{"formula": "CaZn2As2", "sg": "P-3m1", "xc": "r²SCAN", "calculated energy band gap [eV]": 0.87}
{"formula": "CsBrF2", "sg": "C2/m", "xc": "r²SCAN+rVV10", "calculated energy band gap [eV]": 3.64}